First-principles data

K2BeZnP2 (Pmmn); HSE06; calculated bandgap: 1.65 eV